Relaxed structures from a DFT study of one Ar atom in amorphous GeO2

They can include metastable forms, forms that only their symmetry keeps from distorting, and reference structures, such as a clean host or a free molecule. Many lattices were held, and may come from another functional. Learned potentials proposed many of the starting structures, and made any amorphous part.

A cell of the film with one added Ar (1 Ar, 36 Ge and 72 O atoms), relaxed in r2SCAN+rVV10:
109
Lattice="11.4426 -0.0676 -0.373 -0.0677 12.4195 0.459 -0.3731 0.459 12.6983" pbc="T T T"
O 5.959 0.051 -0.007
Ge 0.879 6.253 0.213
O 3.629 7.558 0.167
O 10.008 7.967 0.717
Ge 9.797 11.535 0.744
O 3.023 10.287 0.838
Ge 11.015 1.739 0.893
O 0.979 2.782 0.867
O 9.578 2.751 1.038
O 6.05 7.003 1.323
Ge 6.953 0.104 1.431
Ge 7.405 5.887 1.379
O 7.118 4.206 1.645
O 10.997 10.694 1.719
O 8.62 12.255 1.818
O 0.884 6.068 1.983
Ge 8.191 2.9 2.114
O 6.948 1.66 2.223
O 1.554 8.721 2.172
Ge 9.405 7.962 2.365
Ar 3.849 4.335 2.532
O 8.471 6.5 2.631
O 8.585 9.485 2.553
Ge 2.698 9.996 2.55
O -0.036 0.958 2.787
O 6.258 11.218 2.873
Ge 0.905 7.413 3.114
O 4.078 9.321 3.349
O 10.785 7.776 3.415
O 1.987 11.332 3.43
Ge 0.247 11.661 3.45
O 8.941 3.196 3.67
Ge 7.402 10.149 3.665
O 6.594 8.771 4.325
O 1.925 7.421 4.544
Ge 4.9 8.504 4.637
O 11.087 10.892 4.566
O 6.89 4.884 4.659
O 4.792 6.752 4.745
O 8.18 11.097 4.902
Ge 8.175 3.779 5.12
O 0.787 5.258 5.691
Ge 6.011 5.952 5.723
Ge 9.737 11.08 5.679
O 7.404 2.395 5.875
O -0.175 2.691 5.87
O 9.827 0.213 6.016
O 9.375 4.614 6.112
Ge 1.287 6.883 6.097
O 1.263 0.375 6.241
Ge 11.092 4.208 6.218
O 4.577 9.174 6.226
O 7.138 7.084 6.449
O -0.191 7.636 6.623
Ge -0.201 1.204 6.791
O 9.756 9.854 6.925
O 5.214 5.07 7.017
O 2.089 10.017 7.119
O 2.597 7.213 7.218
O 4.808 2.194 7.338
Ge 6.57 2.082 7.366
Ge 3.335 8.801 7.394
Ge 10.496 8.409 7.564
O 6.966 0.41 7.691
Ge 1.924 11.629 7.781
O 11.088 1.584 8.121
Ge 7.538 7.35 8.134
O 9.274 7.348 8.229
O 0.219 4.385 8.261
O 3.433 12.23 8.411
Ge 3.756 1.457 8.534
O 6.978 3.343 8.545
O 2.338 2.466 8.567
Ge 5.889 4.739 8.609
O 6.828 8.872 8.623
O 3.981 8.826 9.014
O 0.71 11.527 9.043
Ge 0.723 2.91 9.088
O 6.855 6.098 9.177
O 0.163 8.742 9.273
O 4.491 4.479 9.639
O 8.575 11.102 9.553
Ge 5.527 9.244 9.732
Ge 7.086 12.008 9.675
O 5.727 10.955 10.068
O 4.396 1.266 10.153
Ge 0.641 10.183 10.154
O 7.23 0.853 10.445
O 0.516 3.144 10.794
O 8.83 8.541 10.772
O 2.209 10.053 10.925
Ge 9.23 10.244 10.928
O 10.935 10.597 11.017
Ge 5.771 1.449 11.22
O 5.635 8.416 11.27
Ge 4.538 4.207 11.383
O 5.913 3.142 11.68
O 10.385 6.218 11.841
O 3.124 3.325 11.955
Ge 1.44 3.805 12.128
Ge 9.116 7.395 12.074
O 1.595 5.553 12.186
O 4.8 5.715 12.179
O 10.346 0.985 12.333
O 0.706 8.361 12.345
O 7.679 6.488 12.433
O 8.527 10.973 12.359
Ge 4.835 7.433 12.472
Ge 2.17 9.35 12.544

A cell of the film with one added Ar (1 Ar, 36 Ge and 72 O atoms), relaxed in r2SCAN+rVV10:
109
Lattice="11.4426 -0.0676 -0.373 -0.0677 12.4195 0.459 -0.3731 0.459 12.6983" pbc="T T T"
O 5.96 0.058 -0.01
Ge 0.894 6.264 0.202
O 10.011 7.98 0.71
Ge 9.804 11.546 0.738
O 3.022 10.301 0.83
Ge 11.022 1.751 0.886
O 0.99 2.79 0.86
O 9.587 2.767 1.029
O 6.056 7.013 1.304
Ge 6.957 0.113 1.427
Ge 7.41 5.896 1.363
O 7.119 4.216 1.636
O 11.007 10.707 1.712
O 8.623 12.259 1.814
O 0.912 6.075 1.971
Ge 8.198 2.912 2.103
O 6.958 1.671 2.215
O 1.551 8.735 2.166
Ge 9.407 7.97 2.358
Ge 2.697 10.007 2.543
O 8.472 6.51 2.619
O 8.598 9.497 2.556
O -0.029 0.97 2.781
O 6.261 11.229 2.873
Ge 0.912 7.419 3.105
O 4.081 9.325 3.33
Ar 3.824 2.015 3.418
O 10.789 7.77 3.404
O 1.991 11.34 3.43
Ge 0.25 11.672 3.447
O 8.95 3.207 3.659
Ge 7.405 10.155 3.661
O 6.594 8.771 4.305
O 1.929 7.429 4.536
O 6.896 4.891 4.644
Ge 4.899 8.501 4.616
O 11.086 10.897 4.559
O 4.794 6.748 4.722
O 8.177 11.098 4.906
Ge 8.175 3.781 5.109
O 0.768 5.277 5.683
Ge 6.013 5.955 5.706
Ge 9.737 11.088 5.676
O 7.383 2.398 5.846
O -0.155 2.701 5.86
O 9.835 0.229 5.997
O 9.369 4.602 6.118
Ge 1.28 6.898 6.088
O 1.275 0.38 6.228
Ge 11.09 4.213 6.215
O 4.578 9.166 6.207
O 7.135 7.09 6.434
O -0.188 7.676 6.604
Ge -0.19 1.212 6.778
O 9.758 9.875 6.934
O 5.218 5.075 7.005
O 2.096 10.02 7.106
O 2.592 7.214 7.211
Ge 6.572 2.084 7.349
O 4.81 2.191 7.332
Ge 3.338 8.799 7.379
Ge 10.495 8.423 7.558
O 6.981 0.417 7.678
Ge 1.932 11.631 7.768
O 11.095 1.589 8.109
Ge 7.54 7.355 8.117
O 9.276 7.351 8.209
O 0.227 4.389 8.255
O 3.439 12.23 8.404
Ge 3.76 1.456 8.53
O 6.987 3.349 8.524
O 2.342 2.465 8.555
Ge 5.896 4.743 8.595
O 6.836 8.88 8.607
O 3.989 8.823 8.997
O 0.714 11.529 9.027
Ge 0.73 2.913 9.08
O 6.86 6.104 9.162
O 0.163 8.745 9.269
O 8.58 11.11 9.547
O 4.5 4.481 9.627
Ge 5.533 9.25 9.713
Ge 7.09 12.014 9.665
O 5.727 10.962 10.046
Ge 0.647 10.188 10.143
O 4.391 1.267 10.153
O 7.227 0.857 10.436
O 0.53 3.146 10.787
O 8.845 8.55 10.762
O 2.217 10.063 10.91
Ge 9.239 10.254 10.922
O 10.944 10.61 11.007
Ge 5.772 1.453 11.215
O 5.647 8.422 11.249
Ge 4.547 4.214 11.372
O 5.92 3.147 11.672
O 10.398 6.229 11.837
O 3.136 3.336 11.956
Ge 1.45 3.813 12.122
Ge 9.128 7.405 12.067
O 1.606 5.561 12.174
O 4.805 5.724 12.168
O 10.348 0.998 12.326
O 0.714 8.374 12.335
O 7.691 6.496 12.42
O 8.536 10.982 12.352
Ge 4.843 7.444 12.452
Ge 2.177 9.366 12.532
O 3.266 8.034 12.846

A cell of the film with one added Ar (1 Ar, 36 Ge and 72 O atoms), relaxed in r2SCAN+rVV10:
109
Lattice="11.4426 -0.0676 -0.373 -0.0677 12.4195 0.459 -0.3731 0.459 12.6983" pbc="T T T"
O 5.969 0.059 -0.022
O 10.007 7.976 0.707
Ge 9.81 11.552 0.721
O 3.017 10.307 0.835
Ge 11.017 1.758 0.877
O 0.979 2.807 0.854
O 9.576 2.765 1.021
O 6.061 7.017 1.301
Ge 6.967 0.105 1.413
Ge 7.407 5.89 1.358
O 7.11 4.21 1.628
O 11.009 10.713 1.698
O 8.635 12.27 1.801
O 0.913 6.077 1.967
Ge 8.188 2.906 2.098
O 6.953 1.657 2.213
O 1.547 8.737 2.169
Ge 9.409 7.959 2.357
Ge 2.69 10.012 2.547
O 8.473 6.498 2.612
O 8.61 9.489 2.564
O -0.035 0.977 2.771
O 6.275 11.2 2.828
Ge 0.914 7.417 3.106
O 4.072 9.338 3.344
O 10.788 7.756 3.404
O 1.982 11.349 3.427
Ge 0.242 11.679 3.438
O 8.938 3.202 3.654
Ge 7.406 10.147 3.656
O 6.589 8.77 4.304
O 1.93 7.431 4.538
O 11.072 10.905 4.548
O 6.89 4.896 4.638
Ge 4.894 8.503 4.619
O 4.789 6.75 4.72
O 8.165 11.105 4.899
Ge 8.165 3.782 5.102
Ar 4.632 12.491 5.27
O 0.762 5.284 5.684
Ge 6.01 5.959 5.704
Ge 9.727 11.098 5.668
O 7.378 2.401 5.846
O -0.16 2.708 5.854
O 9.828 0.24 5.988
O 9.361 4.606 6.107
Ge 1.275 6.904 6.089
O 1.271 0.386 6.225
Ge 11.082 4.218 6.212
O 4.586 9.154 6.219
O 7.136 7.093 6.429
O -0.192 7.689 6.597
Ge -0.194 1.219 6.771
O 9.751 9.886 6.927
O 5.219 5.08 7.003
O 2.104 10.034 7.1
O 2.583 7.223 7.218
Ge 6.572 2.093 7.354
O 4.811 2.219 7.356
Ge 3.335 8.805 7.384
Ge 10.493 8.437 7.552
O 6.972 0.421 7.674
Ge 1.933 11.642 7.767
O 11.092 1.593 8.103
Ge 7.539 7.365 8.112
O 9.276 7.364 8.206
O 0.214 4.395 8.252
O 3.433 12.244 8.417
Ge 3.755 1.47 8.538
O 6.999 3.361 8.521
O 2.337 2.479 8.561
Ge 5.9 4.749 8.593
O 6.832 8.889 8.601
O 3.983 8.836 9.003
O 0.712 11.537 9.023
Ge 0.721 2.92 9.078
O 6.859 6.115 9.158
O 0.162 8.757 9.262
O 8.578 11.115 9.541
O 4.503 4.489 9.625
Ge 5.532 9.258 9.712
Ge 7.089 12.022 9.661
O 5.729 10.969 10.05
Ge 0.645 10.198 10.141
O 4.387 1.276 10.159
O 7.229 0.874 10.424
O 0.517 3.157 10.784
O 8.835 8.551 10.76
O 2.213 10.076 10.912
Ge 9.234 10.254 10.915
O 10.938 10.613 11.003
Ge 5.774 1.464 11.21
O 5.65 8.428 11.248
Ge 4.543 4.224 11.371
O 5.916 3.157 11.672
O 10.396 6.234 11.83
O 3.127 3.346 11.944
Ge 1.442 3.825 12.115
Ge 9.12 7.405 12.063
O 1.603 5.572 12.167
O 4.797 5.732 12.172
O 10.355 1.005 12.313
O 0.714 8.383 12.335
O 8.533 10.987 12.345
O 7.688 6.487 12.415
Ge 4.843 7.453 12.451
Ge 2.176 9.375 12.532
O 3.268 8.045 12.847
Ge 0.516 6.731 12.897

A cell of the film with one added Ar (1 Ar, 36 Ge and 72 O atoms), relaxed in r2SCAN+rVV10:
109
Lattice="11.4426 -0.0676 -0.373 -0.0677 12.4195 0.459 -0.3731 0.459 12.6983" pbc="T T T"
O 5.93 0.053 -0.041
Ge 0.874 6.276 0.245
O 9.983 7.969 0.727
Ge 9.751 11.556 0.701
Ge 10.96 1.772 0.832
O 0.927 2.807 0.797
O 3.079 10.229 0.843
O 9.525 2.783 0.993
O 6.037 7.023 1.298
Ge 6.913 0.104 1.406
Ge 7.38 5.894 1.376
O 7.066 4.219 1.653
O 10.976 10.735 1.658
O 8.579 12.255 1.796
O 0.892 6.096 2.014
Ge 8.146 2.906 2.083
O 6.905 1.664 2.189
O 1.49 8.774 2.201
Ge 9.376 7.964 2.374
Ge 2.68 10.008 2.549
O 8.438 6.506 2.636
O 8.571 9.495 2.556
O -0.074 0.994 2.722
O 6.228 11.22 2.855
Ge 0.881 7.446 3.139
O 10.749 7.774 3.433
O 4.039 9.351 3.391
O 1.971 11.394 3.354
Ge 0.226 11.7 3.389
O 8.912 3.18 3.635
Ge 7.382 10.167 3.657
O 6.575 8.792 4.327
O 11.077 10.934 4.512
O 6.863 4.875 4.637
O 1.915 7.476 4.559
Ge 4.884 8.509 4.645
O 4.779 6.755 4.724
O 8.171 11.126 4.88
Ge 8.158 3.779 5.085
O 11.258 2.619 5.44
O 0.786 5.266 5.599
Ge 9.735 11.092 5.643
Ge 5.995 5.949 5.702
O 7.414 2.394 5.865
O 9.829 0.206 6.019
O 9.373 4.622 6.05
Ge 11.091 4.218 6.133
Ge 1.286 6.872 6.091
O 1.262 0.382 6.232
O 4.575 9.153 6.247
Ge 11.237 1.151 6.392
O 7.131 7.073 6.426
O -0.208 7.574 6.637
O 9.763 9.837 6.858
O 5.2 5.072 7
O 2.077 10.013 7.115
O 2.585 7.2 7.226
Ge 6.561 2.083 7.344
O 4.798 2.181 7.275
Ge 3.318 8.791 7.401
Ge 10.484 8.403 7.541
O 6.957 0.414 7.681
Ge 1.905 11.627 7.774
O 11.104 1.626 8.091
Ge 7.522 7.353 8.111
O 0.244 4.424 8.16
O 9.255 7.362 8.22
O 3.407 12.233 8.415
Ge 3.753 1.47 8.491
O 6.949 3.336 8.538
O 2.353 2.501 8.565
Ge 5.877 4.744 8.592
O 6.809 8.877 8.592
Ge 0.73 2.973 9.033
O 3.965 8.824 9.02
O 0.678 11.521 9.023
O 6.846 6.101 9.157
O 0.143 8.739 9.257
O 8.56 11.083 9.527
O 4.476 4.498 9.619
Ge 5.52 9.249 9.715
Ge 7.083 12.01 9.663
O 4.442 1.29 10.088
Ge 0.614 10.18 10.14
O 5.72 10.959 10.053
O 7.248 0.846 10.443
O 0.469 3.326 10.711
O 8.815 8.525 10.771
O 2.187 10.044 10.903
Ge 9.205 10.23 10.912
O 10.908 10.591 11.003
Ge 5.783 1.459 11.193
O 5.65 8.413 11.246
Ge 4.524 4.214 11.36
Ar 1.707 0.571 11.507
O 5.899 3.149 11.667
O 3.092 3.353 11.914
O 10.389 6.225 11.863
Ge 1.413 3.858 12.085
Ge 9.106 7.391 12.084
O 1.611 5.594 12.225
O 4.817 5.708 12.172
O 10.252 1.026 12.274
O 8.492 10.967 12.333
O 7.678 6.47 12.438
Ge 4.837 7.43 12.439
O 0.686 8.387 12.375
Ge 2.174 9.34 12.52
O 3.24 7.985 12.795

A cell of the film with one added Ar (1 Ar, 36 Ge and 72 O atoms), relaxed in r2SCAN+rVV10:
109
Lattice="11.4426 -0.0676 -0.373 -0.0677 12.4195 0.459 -0.3731 0.459 12.6983" pbc="T T T"
O 6.002 0.051 -0.033
Ge 0.924 6.244 0.203
O 10.036 7.971 0.711
Ge 9.839 11.528 0.734
O 3.032 10.278 0.83
Ge 11.062 1.727 0.897
O 1.024 2.777 0.875
O 9.63 2.741 1.046
O 6.076 6.977 1.3
Ge 6.991 0.096 1.41
Ge 7.439 5.871 1.354
O 7.159 4.187 1.614
O 11.027 10.68 1.717
O 8.658 12.249 1.803
O 0.938 6.046 1.971
Ge 8.233 2.888 2.106
O 6.991 1.647 2.214
O 1.575 8.699 2.178
Ge 9.429 7.95 2.358
Ge 2.712 9.98 2.543
O 8.493 6.489 2.613
O 8.618 9.475 2.557
O -0.002 0.943 2.792
O 6.288 11.206 2.841
Ge 0.932 7.384 3.113
O 4.102 9.317 3.334
O 10.807 7.74 3.405
O 2.006 11.31 3.435
Ge 0.267 11.643 3.456
O 8.98 3.2 3.66
Ge 7.424 10.144 3.653
O 6.616 8.768 4.316
O 1.94 7.375 4.549
O 6.911 4.858 4.643
Ge 4.921 8.485 4.614
O 11.097 10.871 4.566
O 4.814 6.731 4.686
O 8.194 11.105 4.885
Ge 8.191 3.75 5.111
O 0.772 5.235 5.726
Ge 6.011 5.926 5.686
Ge 9.742 11.06 5.677
O 7.4 2.345 5.807
O -0.158 2.664 5.892
O 9.847 0.185 6.027
O 9.37 4.56 6.148
Ge 1.287 6.86 6.104
O 1.286 0.348 6.229
O 4.596 9.126 6.214
Ge 11.092 4.171 6.256
O 7.131 7.058 6.422
O -0.176 7.654 6.608
Ge -0.177 1.17 6.801
O 9.728 9.821 6.911
O 5.184 5.056 6.972
O 2.108 9.98 7.096
O 2.603 7.181 7.224
Ge 6.564 2.034 7.297
O 4.802 2.122 7.27
Ge 3.352 8.765 7.382
O 6.99 0.375 7.65
Ge 10.487 8.389 7.558
Ge 1.943 11.591 7.758
O 11.115 1.537 8.136
Ge 7.537 7.315 8.105
O 9.275 7.304 8.203
O 0.227 4.34 8.298
O 3.448 12.171 8.415
Ge 3.777 1.409 8.503
O 2.356 2.415 8.514
O 6.951 3.313 8.459
Ge 5.868 4.708 8.556
O 6.853 8.847 8.603
O 4.007 8.8 9
O 0.713 11.485 9.006
Ge 0.762 2.858 9.093
O 6.836 6.063 9.135
O 0.147 8.717 9.276
O 8.607 11.088 9.533
O 4.486 4.438 9.606
Ge 7.116 11.991 9.643
Ge 5.554 9.229 9.709
O 5.755 10.941 10.039
O 4.425 1.259 10.124
Ge 0.656 10.16 10.139
O 7.259 0.843 10.404
Ar 9.053 3.775 10.548
O 0.625 3.05 10.809
O 8.867 8.538 10.759
O 2.232 10.042 10.898
Ge 9.26 10.241 10.916
O 10.966 10.593 11.01
Ge 5.806 1.441 11.188
O 5.673 8.418 11.254
Ge 4.572 4.195 11.355
O 5.954 3.136 11.637
O 10.427 6.224 11.838
O 3.186 3.322 11.995
Ge 1.495 3.784 12.137
O 4.841 5.713 12.127
Ge 9.157 7.399 12.066
O 1.624 5.535 12.161
O 10.396 0.977 12.332
O 0.743 8.355 12.337
O 8.56 10.977 12.344
O 7.721 6.485 12.413
Ge 4.87 7.425 12.444
Ge 2.205 9.347 12.521
O 3.292 8.014 12.838

A cell of the film with one added Ar (1 Ar, 36 Ge and 72 O atoms), relaxed in r2SCAN+rVV10:
109
Lattice="11.9924 -0.0531 -0.4534 -0.0619 13.0124 -0.0189 -0.4539 0.0146 11.75" pbc="T T T"
O 10.185 2.927 -0.34
Ge 7.857 6.195 -0.26
Ge 10.524 12.741 -0.318
Ge 1.093 11.472 0.128
O 6.155 6.494 0.173
O 6.059 2.426 0.36
Ge 11.748 3.287 0.395
O 4.667 12.863 0.526
O 11.717 0.779 0.597
O 11.637 5.061 0.605
O 9.12 12.62 0.713
O 8.762 5.508 1.043
O 4.474 10.086 1.008
Ge 8.377 11.045 0.953
Ge 5.189 11.572 1.584
Ge 10.395 5.722 1.668
Ge 5.497 3.138 1.844
O 4.109 4.253 1.763
O 9.573 10.094 1.807
O 6.898 11.293 1.843
O 1.229 11.731 1.863
O 10.588 7.434 1.986
O 2.497 1.174 2.098
Ge 0.908 0.407 2.291
O 6.829 4.123 2.425
O 0.012 2.792 2.529
Ge 9.545 8.624 2.751
O 7.831 8.244 2.891
O 5.094 1.888 3.042
O 4.463 12.105 3.087
Ge 3.807 0.711 3.213
O 10.46 4.843 3.199
Ge 3.664 4.774 3.381
Ge 11.184 3.265 3.538
O 3.044 6.407 3.557
O 0.351 0.464 3.949
O 5.256 8.061 3.95
O 2.576 3.539 3.987
O 9.868 2.218 4.069
Ge 6.726 4.601 4.122
Ge 6.941 7.774 4.338
O 10.219 8.999 4.318
O 5.025 4.735 4.5
O 7.483 6.109 4.599
O 3.08 0.62 4.825
Ge 3.821 7.436 4.769
O 1.491 11.131 4.784
O 7.387 3.25 4.977
Ar 7.624 12.093 4.985
Ge 1.454 12.846 5.099
O 2.579 8.594 5.196
O 0.228 3.245 5.407
Ge 9.01 2.834 5.463
Ge 1.92 3.636 5.603
Ge 10.979 8.345 5.739
O 7.372 8.762 5.728
O -0.175 6.87 5.969
Ge 1.773 9.918 6.012
O 9.896 4.222 6.11
O 2.11 5.294 6.113
O 4.434 6.702 6.257
O 0.984 0.316 6.707
O 0.223 9.512 6.73
O 8.618 1.754 6.789
O 2.646 2.687 6.866
O 9.821 8.055 7.018
Ge 0.993 6.207 7.097
O 5.857 1.441 7.326
Ge 8.097 8.28 7.25
O 2.606 10.789 7.273
O 6.981 4.114 7.5
Ge 1.997 1.311 7.741
Ge 7.265 2.385 7.747
Ge 10.545 4.428 7.734
O 7.165 6.904 7.84
Ge 3.852 7.267 7.804
O 4.544 8.881 7.832
O 2.076 7.332 7.924
O 5.305 11.608 7.886
O 0.165 5.152 8.229
Ge 4.008 10.476 8.273
Ge 5.067 0.266 8.351
O 3.328 0.376 8.366
Ge 7.686 5.37 8.501
O 7.935 9.459 8.54
O 10.59 2.931 8.634
O 9.44 5.483 8.59
O 1.036 1.837 9.088
O 4.52 6.382 9.178
O 7.81 2.328 9.416
Ge 9.509 2.231 9.816
O 9.911 0.529 9.913
O 5.639 0.605 9.972
O 3.622 10.746 9.958
O 7.18 5.106 10.15
Ge 7.431 9.074 10.175
O 5.706 8.806 10.306
Ge 4.801 7.327 10.651
Ge 1.504 1.613 10.767
O 3.195 2.071 10.866
O 8.223 7.683 10.928
O 7.732 10.551 11.04
O 1.301 12.897 11.036
O 3.242 7.988 11.092
O 10.911 11.259 11.068
Ge 4.66 1.218 11.273
Ge 3.122 9.73 11.299
O 1.399 9.991 11.452
O 0.684 2.918 11.626

A cell of the film with one added Ar (1 Ar, 36 Ge and 72 O atoms), relaxed in r2SCAN+rVV10:
109
Lattice="11.9924 -0.0531 -0.4534 -0.0619 13.0124 -0.0189 -0.4539 0.0146 11.75" pbc="T T T"
O 10.183 2.926 -0.349
Ge 7.856 6.2 -0.261
Ge 10.524 12.738 -0.326
Ge 1.096 11.477 0.132
O 6.154 6.496 0.17
O 6.062 2.428 0.361
Ge 11.746 3.281 0.388
O 4.677 12.864 0.527
O 11.717 0.784 0.581
O 11.636 5.055 0.602
O 9.129 12.617 0.716
O 8.761 5.509 1.04
O 4.506 10.087 0.994
Ge 8.378 11.046 0.961
Ge 5.2 11.576 1.589
Ge 10.395 5.717 1.665
Ge 5.496 3.139 1.843
O 4.109 4.254 1.758
O 9.579 10.084 1.796
O 6.911 11.311 1.871
O 1.217 11.742 1.867
O 10.594 7.428 1.985
O 2.492 1.179 2.094
Ge 0.899 0.421 2.289
O 6.826 4.129 2.424
O 0.008 2.785 2.523
Ge 9.554 8.62 2.75
O 7.84 8.243 2.895
O 5.088 1.888 3.039
O 4.453 12.103 3.083
Ge 3.8 0.711 3.209
O 10.458 4.836 3.195
Ge 3.662 4.776 3.375
Ge 11.184 3.26 3.535
O 3.047 6.411 3.549
O 0.339 0.471 3.947
O 5.261 8.064 3.949
O 2.574 3.54 3.979
O 9.866 2.216 4.068
Ge 6.723 4.608 4.119
Ge 6.945 7.78 4.342
O 10.242 8.999 4.31
O 5.021 4.736 4.496
O 7.48 6.114 4.605
O 3.067 0.615 4.819
Ge 3.824 7.437 4.764
O 1.459 11.129 4.782
O 7.385 3.256 4.971
Ge 1.439 12.845 5.096
O 2.582 8.6 5.183
O 0.229 3.239 5.402
Ge 9.007 2.839 5.459
Ge 1.919 3.635 5.596
Ge 10.981 8.346 5.742
O 7.377 8.775 5.727
O -0.187 6.862 5.976
Ge 1.773 9.918 6.004
O 9.895 4.222 6.108
O 2.105 5.295 6.1
O 4.433 6.701 6.252
Ar 9.668 11.673 6.447
O 0.977 0.318 6.707
O 0.24 9.492 6.744
O 8.602 1.753 6.777
O 2.644 2.688 6.862
O 9.82 8.062 7.019
Ge 0.992 6.2 7.094
O 2.62 10.803 7.247
O 5.845 1.453 7.326
Ge 8.099 8.296 7.252
O 6.984 4.126 7.495
Ge 1.995 1.312 7.737
Ge 7.257 2.394 7.74
Ge 10.545 4.427 7.732
O 7.17 6.916 7.84
Ge 3.851 7.267 7.8
O 4.537 8.883 7.821
O 2.075 7.325 7.921
O 5.308 11.611 7.887
O 0.171 5.137 8.224
Ge 5.064 0.27 8.35
Ge 4.008 10.479 8.263
O 3.326 0.377 8.363
Ge 7.69 5.38 8.497
O 7.937 9.469 8.548
O 10.582 2.924 8.623
O 9.445 5.487 8.586
O 1.036 1.837 9.087
O 4.518 6.382 9.174
O 7.804 2.332 9.409
Ge 9.502 2.227 9.808
O 9.897 0.523 9.905
O 3.609 10.746 9.945
O 5.639 0.606 9.97
O 7.184 5.115 10.145
Ge 7.426 9.08 10.179
O 5.701 8.804 10.291
Ge 4.798 7.327 10.647
Ge 1.508 1.614 10.765
O 3.199 2.072 10.866
O 8.221 7.692 10.937
O 1.308 12.897 11.034
O 3.242 7.992 11.092
O 7.706 10.558 11.05
O 10.917 11.26 11.057
Ge 4.664 1.22 11.273
Ge 3.13 9.735 11.298
O 1.41 9.996 11.473
O 0.685 2.92 11.62

A cell of the film with one added Ar (1 Ar, 36 Ge and 72 O atoms), relaxed in r2SCAN+rVV10:
109
Lattice="11.9924 -0.0531 -0.4534 -0.0619 13.0124 -0.0189 -0.4539 0.0146 11.75" pbc="T T T"
O 10.188 2.927 -0.357
Ge 7.85 6.178 -0.261
Ge 10.528 12.737 -0.32
Ge 1.1 11.481 0.141
O 6.149 6.478 0.174
O 6.063 2.427 0.365
Ge 11.746 3.286 0.388
O 4.676 12.862 0.534
O 11.715 0.783 0.595
O 11.637 5.059 0.599
O 9.122 12.618 0.707
O 8.763 5.494 1.038
O 4.505 10.085 1.015
Ge 8.378 11.045 0.96
Ge 5.201 11.577 1.599
Ge 10.395 5.721 1.661
Ge 5.496 3.142 1.845
O 4.106 4.254 1.762
O 9.578 10.093 1.806
O 6.912 11.313 1.871
O 1.225 11.744 1.876
O 10.585 7.435 1.971
O 2.495 1.183 2.1
Ge 0.904 0.422 2.296
O 6.825 4.135 2.421
O 0.01 2.794 2.524
Ge 9.549 8.622 2.748
O 7.834 8.248 2.894
O 5.092 1.893 3.044
O 4.459 12.111 3.093
Ge 3.803 0.717 3.216
O 10.469 4.851 3.196
Ge 3.663 4.778 3.381
Ge 11.188 3.271 3.535
O 3.044 6.411 3.558
O 0.348 0.471 3.955
O 2.578 3.541 3.987
O 5.258 8.064 3.954
O 9.868 2.226 4.059
Ge 6.725 4.611 4.118
Ge 6.943 7.781 4.342
O 10.231 8.992 4.312
O 5.025 4.743 4.499
O 7.484 6.116 4.602
O 3.075 0.625 4.827
Ge 3.824 7.435 4.773
O 1.49 11.132 4.791
O 7.386 3.256 4.965
Ge 1.451 12.847 5.102
O 2.581 8.594 5.203
O 0.229 3.248 5.405
Ge 9.007 2.838 5.453
Ge 1.92 3.638 5.604
Ge 10.979 8.341 5.741
O 7.371 8.767 5.734
O -0.178 6.864 5.976
Ge 1.772 9.917 6.018
O 9.89 4.224 6.105
O 2.112 5.298 6.111
O 4.437 6.702 6.262
O 0.982 0.318 6.711
O 0.222 9.507 6.734
O 8.605 1.742 6.763
O 2.645 2.69 6.868
O 9.815 8.051 7.014
Ge 0.994 6.202 7.101
O 5.848 1.437 7.324
Ge 8.094 8.276 7.256
O 2.601 10.785 7.284
O 6.982 4.107 7.494
Ge 1.996 1.313 7.743
Ge 7.262 2.376 7.733
Ge 10.544 4.422 7.729
O 7.165 6.897 7.841
Ge 3.851 7.265 7.809
O 4.541 8.879 7.839
O 2.074 7.327 7.931
O 5.301 11.606 7.892
O 0.171 5.129 8.22
Ge 4.005 10.474 8.281
Ge 5.063 0.265 8.355
O 3.325 0.376 8.37
Ge 7.685 5.361 8.499
O 10.584 2.915 8.611
O 9.438 5.471 8.59
O 7.936 9.448 8.553
O 1.038 1.84 9.092
O 4.512 6.379 9.184
O 7.813 2.312 9.402
Ge 9.511 2.22 9.802
O 9.918 0.52 9.908
O 5.639 0.603 9.975
Ar 11.489 7.658 9.967
O 3.626 10.745 9.967
O 7.176 5.093 10.146
Ge 7.426 9.065 10.185
O 5.7 8.798 10.31
Ge 4.794 7.321 10.659
Ge 1.51 1.616 10.769
O 3.201 2.072 10.871
O 8.213 7.671 10.937
O 1.306 12.901 11.04
O 3.24 7.989 11.109
O 7.716 10.543 11.053
O 10.921 11.256 11.072
Ge 4.665 1.217 11.278
Ge 3.136 9.733 11.315
O 1.419 10.003 11.484
O 0.687 2.921 11.624
